Computed values

crystal, case, theory, remark, "lowest unoccupied level of the slab (after the step, with any gaseous product gone, relative to vacuum) [eV]"
amorphous SiO₂ surface with 4.1 OH groups per square nanometer, "reaction O-H* + O-GeBr3* → (O)2GeBr2* + HBr (later ligand exchange; following O-H* + GeBr4 → O-GeBr3* + HBr; the grafted Ge is bonded to one O of the surface), lateral cell size 1.45 nm²", HSE06-D3(BJ)//r2SCAN+rVV10, one patch of a glass that a learned potential made, -2.99